r2SCAN on HSE06 geometries run on diamond cubic Si (Fd-3m), interstitial vanadium (V, which isn't a vacancy), charge 0, spin 5/2, about Td symmetry, nucleus: Si with 4 Si at 2.35 to 2.36 Å, 4.51 Å from the atom with the most spin, mean of 12 alike (remark: the ground state is unsure) finished: net spin on the atom (in its Voronoi cell) = 0.011 electrons
r²SCAN run on 4H-silicon carbide, boron–boron complex (B_C–B_C), in its lowest form at each charge (remark: not checked against measurements) finished: transition level above valence band (+1/0) = 0.02 eV, pressure coefficient of the transition level's height above the valence band (+1/0) = 0 meV/GPa, pressure coefficient of the transition level's depth below the conduction band (+1/0) = 2 meV/GPa
harmonic transition-state theory on r2SCAN+rVV10//rev-vdW-DF2 run on Ir(CH2CHCH2)3(a) → Ir(CH2CHCH2)2(a) + CH2CHCH2(a), IrAl(110), Al/Ir termination (remark: the same calculation in rev-vdW-DF2 missed its lab check on barriers; only an estimate, as no saddle converged) finished: log10 of the forward rate constant in s⁻¹ (200 °C) = 6.5, log10 of the forward rate constant in s⁻¹ (300 °C) = 7.8, log10 of the forward rate constant in s⁻¹ (400 °C) = 8.8, log10 of the reaction probability per collision from the gas (300 °C) = -2.1
PBE0-D3(BJ)/SMD//B3LYP-D4 with no outer waters run on replacement of H2O by F⁻ in aqueous [YF5(H2O)]²⁻ to form [YF6]³⁻ (remark: the same calculation in ωB97M-V/SMD missed its lab check; the method's mean absolute error on like measurements is 8.8 log units) finished: log10 of the binding constant at 25 °C = 7.4
r2SCAN+rVV10 run on a (001) superlattice of rock-salt MgO and CaO, 2 and 2 cation planes in turn, stress-free, space group P4/nmm (remark: not checked against measurements) finished: effective coordination number of Ca = 5.8, largest displacement of Ca from its ideal site = 0.10 Å, largest displacement of O from its ideal site = 0.16 Å
B2GP-PLYP-D3(BJ)//ωB97X-D3(BJ) run on the gas-phase dissociative ionization e⁻ + Zn(NMe2)2 → Zn(NMe2)⁺ + NMe2 + 2 e⁻ (remark: not checked against measurements) finished: thermochemical threshold energy at 0 K = 10.23 eV
r²SCAN run on Pca21-phase ZrO2 doped with 3.12% Ga and 3.12% Sc (cation-site basis) and containing 1.56% compensating O vacancies (O-site basis), stress-free, one quasi-random Zr30GaScO63 cell, uniform polarization reversal with oxygen crossing the cation planes, through Pbcm (remark: not checked against measurements) finished: switching barrier = 131.8 meV per formula unit, energy of the reversed state relative to the start, with the dopants left in place = 2.4 meV per formula unit, spontaneous polarization (half the charge switched along c) = 69.3 μC/cm²
r2SCAN ΔSCF on HSE06 geometries run on orthorhombic Hf0.5Zr0.5O2(100) on amorphous SiO2, Si atom (bonded to 4 O at 1.57 to 1.69 Å; 2.1 Å from the defect's centre; 0.1 Å into the amorphous SiO2 from the interface) at an O vacancy (charge +2; 2.1 Å into the amorphous SiO2 from the interface) in a stack (remark: atoms' shifts narrowly missed their lab check; one small model of the interface; the alloy is an ordered stand-in; includes a wider rearrangement of the stack; the frozen core made Si's shifts 12% too large in test molecules) finished: core-level Si 2p binding-energy shift (relative to the mean line inside the amorphous SiO2 without the defect) = -0.83 eV
LAK ΔSCF on r2SCAN geometries run on amorphous Ga-Zn mixed oxide with a molar Ga-to-Zn ratio of 1:5, Zn atom (neighbours O at 1.82, 1.89 and 1.89 Å; nearest metal Zn at 2.71 Å; 2.44 Å from the defect) at an O vacancy (charge +2; the missing O was bonded to 4 Zn; nearest metals Zn at 2.1 Å, Zn at 2.3 Å, Zn at 2.3 Å, Zn at 2.4 Å and Zn at 2.9 Å) (remark: not checked against measurements; a learned potential made the glass; without the cell's charged background, about 0.2 eV higher per unit of positive charge) finished: core-level Zn 2p binding-energy shift (relative to its element's mean in the defect-free film) = 0.70 eV
rev-vdW-DF2 run on AlN(10-10) with NH2 and H coadsorbed one per site on all first-layer Al and N atoms respectively, band of the Al-N stretch of NH2 bonded to Al and Mo (mixed with the rock of NH2 bonded to Al and Mo; wag of NH2 bonded to Al; one mode per cell) at the reacting site after the step N-H* + MoO2Cl2 → N-MoO2Cl* + HCl, 0.9 nm² cell (remark: the product may have lower forms) finished: harmonic wavenumber = 647 cm-1
r2SCAN+rVV10 run on TiN/o-Hf0.5Zr0.5O2/TiN stack in short circuit ((001)-oriented Pca2_1 film, Ti-terminated (111) electrodes), 8 cation planes thick, ordered alloy, rock-salt TiN strained to fit the film, abrupt single-domain model, polarization counted from cubic fluorite, with 1/2 F added for each outermost cation at its top interface, polarized toward the top interface, planes counted from the interface that the polarization points away from (remark: not checked against measurements) finished: mean cation Bader charge in cation plane 7 = 2.62 e, mean cation Bader charge in cation plane 8 = 2.06 e
PBE0-D3(BJ) run on gas-phase reaction Zr(OH)(OMe)3 → Zr(OMe)3 + OH (remark: not checked against measurements) finished: bond dissociation enthalpy at 298 K = 502.3 kJ/mol, reaction entropy at 298 K and 1 bar = 142 J/(mol K)
r2SCAN+rVV10 run on a free-standing (111) film of 5 cation layers cut from polar orthorhombic (Pca21) HfO2, polar axis c, with 4 × (O replaced by 2 F) on each face per 45 Å² cell (remark: not checked against measurements) finished: mean bond length of F bound to 2 cations (inside the film) = 2.15 Å, mean Bader charge of F bound to 2 cations (inside the film) = -0.79 e
r2SCAN ΔSCF on r2SCAN+rVV10 geometries run on dehydrated a-SiO2 surface carrying free OH groups (1.4 per nm²) alongside strained, exposed Si atoms, C atom (bonded to 3 H and Si; C-Si 1.84 Å) of intact adsorbed SiMe3(OEt), coverage 0.69 per nm² (remark: not checked against measurements; one small patch, and a learned potential made the glass; the surface is metastable, as it has a lower form) finished: core-level C 1s binding-energy shift (relative to C bonded to 3 H and Si in gaseous SiMe3(OEt)) = 0.18 eV, initial-state part of the C 1s shift (relative to C bonded to 3 H and Si in gaseous SiMe3(OEt)) = 0.96 eV, final-state (screening) part of the C 1s shift (relative to C bonded to 3 H and Si in gaseous SiMe3(OEt)) = -0.78 eV
r2SCAN with spin–orbit coupling run on Ti3AuH3 (Pm-3n), r2SCAN structure finished: product ρλ of resistivity and mean free path (constant mean free path) = 17.5 ×10⁻¹⁶ Ω m²
a collision-limit estimate on ωB97M-V//PBE0-D3(BJ) run on gas-phase reaction LaCp2(NCO) → LaCp2 + NCO (remark: not checked against measurements) finished: log10 of an upper bound on the high-pressure rate constant in s⁻¹ (200 °C) = -40.3, log10 of an upper bound on the high-pressure rate constant in s⁻¹ (300 °C) = -30.2, log10 of an upper bound on the high-pressure rate constant in s⁻¹ (400 °C) = -23.2
HSE06 on r2SCAN+rVV10 geometries run on nonpolar o-phase (Pbcn) Hf0.5Zr0.5O2 (010) film with 5 layers of metal ions and vacuum on both sides, indexed on a 4.9 × 5.7 × 5.2 Å cell, Hf and Zr in alternate planes, bare (remark: not checked against measurements; the k-mesh can miss a band edge) finished: electron affinity (from the bulk band edge, face with the higher vacuum level) = 2.40 eV, electron affinity (from the bulk band edge, face with the lower vacuum level) = 2.17 eV
LAK on r2SCAN geometries run on non-crystalline InGaZnO4 formed by cooling at 3 kelvin per picosecond, Ga atom (bonded to 4 O at 1.83 to 1.89 Å), defect-free, quenched sample 8 (remark: such values missed their lab check; a learned potential made the glass) finished: quadrupole coupling C_Q of ⁷¹Ga = -19.1 MHz
a mean-field microkinetic model on optB88-vdW//rev-vdW-DF2 (worse than guessing on published processes) run on thermal ALD of TaSi2 on Si-terminated TaSi2(10-12) from TaI5, then SiH3Cl, doses: 10 Pa for 2 s then 100 Pa for 10 s, with 5 s purges (remark: this model missed its lab check; growth from the precursor alone may be false; saturation is unsure, as dense layers rebuild the surface; near this end, may be a numerical spike; near this end, the outcome rests on a by-product's vapour pressure, which is very unsure) finished: highest temperature of the ALD window (scanned from 50 to 400 °C) = 250 °C
ωB97X-D3(BJ) run on gaseous NBr⁺, doublet, cation of: nitrogen monobromide finished: N-Br distance = 1.641 Å
ωB97M-V without VV10//ωB97X-D3(BJ) run on gaseous La(vinyl)Cl2, name: dichloro(vinyl)lanthanum (remark: not checked against measurements) finished: mean static electronic polarizability = 14.5 Å³
rev-vdW-DF2 run on atomic Si adsorbed on Si-terminated PtSi(011) (axes b < a < c) finished: shortest bond from adsorbate Si to surface Si = 2.38 Å, shortest bond from adsorbate Si to surface Pt = 2.59 Å
optB88-vdW//rev-vdW-DF2 run on the reaction SiCl3CH3* → SiCl2CH3* + Cl* on Mo(110) (remark: not checked against measurements) finished: reaction energy (each species adsorbed separately) = -2.46 eV
r2SCAN-D4//ωB97X-D3(BJ) run on Mo(CO)4(PF3)⁺ + CO + 2e⁻ channel in electron ionization of gas-phase Mo(CO)5(PF3) (remark: not checked against measurements) finished: thermochemical threshold energy at 0 K = 10.25 eV
rev-vdW-DF2 run on adsorbed iridium cluster of 4 atoms on clean MgO(100), lowest form found, unreacted with the surface (remark: the same calculation in r2SCAN+rVV10 missed its lab check) finished: binding energy per atom against isolated adatoms (positive if bound) = 2.43 eV, energy to detach one atom as an isolated adatom = 3.74 eV, energy per atom relative to the bulk metal = 3.10 eV, binding energy per atom against free atoms (positive if bound) = 4.61 eV, energy to split into adsorbed clusters of 2 and 2 atoms = 4.53 eV
r2SCAN+rVV10 run on Mg–Hf pair replacing two host Al atoms at the 180° domain wall lying in the (21-30) plane of wurtzite (P6_3mc) AlN, an IDB* with a kink every 2½ cells, whose step moves those kinks, charge 0, defect at (0.333, 0.667, 0) and (-0.333, 0.333, -0.5) of the non-polar parent's cell, one defect per 82 Å² of wall finished: shortest bond of Mg (at its best place at the wall) = 2.01 Å, Bader charge of Mg (at its best place at the wall) = 1.69 e, shortest bond of Hf (at its best place at the wall) = 2.00 Å, Bader charge of Hf (at its best place at the wall) = 2.34 e, shortest bond of Mg (in its preferred domain) = 2.01 Å, Bader charge of Mg (in its preferred domain) = 1.69 e
scalar-relativistic CCSD(T) run on two-atom system of uncharged Ar and Fe in free space, lowest electronic state found, spin-unrestricted (remark: unlike r2SCAN's) finished: net number of unpaired spins (1.6 Å apart) = 4
HSE06 on r2SCAN+rVV10 geometries run on tetragonal (P42/nmc) HfO2 with La on 6.25% of the cation sites, Gd on 6.25% of the cation sites and compensating vacancies on 3.12% of the O sites, stress-free, one quasi-random Hf28La2Gd2O62 cell (remark: not checked against measurements; the tetragonal cell is distorted, and is tetragonal only on average; 4f levels left out) finished: calculated band gap (counting any defect levels) = 5.8 eV
HSE06+rVV10 on r2SCAN+rVV10 geometries run on isolated ruthenium atom on a free-standing hexagonal BN monolayer with a single boron vacancy (remark: the same calculation in r2SCAN+rVV10 missed its lab check) finished: binding energy (at its deepest site, against the free atom, positive if bound) = 8.88 eV, energy relative to the free atom (at the transition state for passing through) = -6.74 eV, energy relative to an adatom on the pristine sheet (at its deepest site) = -8.08 eV, energy relative to an adatom on the pristine sheet (at the transition state for passing through) = -5.94 eV
HSE run on CuAu-I ordered InGaAs2 (P-4m2), vacancy of In, an ordered alloy, in its lowest form at each charge (remark: not checked against measurements) finished: transition level above valence band (-1/-2) = 0.46 eV, pressure coefficient of the transition level's height above the valence band (-1/-2) = 3 meV/GPa, pressure coefficient of the transition level's depth below the conduction band (-1/-2) = 101 meV/GPa
RPBE//r2SCAN+rVV10 run on H-terminated Si0.5Ge0.5(001)-(2×1) apart from the reaction site, pseudomorphically strained to Si (−2.0%), reaction Si2H6(g) → SiH3* + SiH3* (dissociative adsorption; SiH3 goes to the Si atom and SiH3 to the Ge atom) at the two atoms of one dimer (bare Si and bare Ge), 2.36 nm² cell (remark: not checked against measurements; one random arrangement of the alloy) finished: adsorption energy before reaction (negative if bound) = 0.27 eV, reaction energy (from the separated reactants to the product) = -1.44 eV
harmonic transition-state theory on optB88-vdW//rev-vdW-DF2 run on reaction HfNBr* + H* → HfN* + HBr* on Hf/N-terminated HfN(100) (remark: the same calculation in rev-vdW-DF2 missed its lab check on barriers; the program warned about an electronic state; freeing the products takes more than this barrier; only an estimate, as no saddle converged; a reactant or product has no intact minimum) finished: log10 of the forward rate constant in s⁻¹ (200 °C, per site at unit coverages) = -20.9, log10 of the forward rate constant in s⁻¹ (300 °C, per site at unit coverages) = -14.8, log10 of the forward rate constant in s⁻¹ (400 °C, per site at unit coverages) = -10.6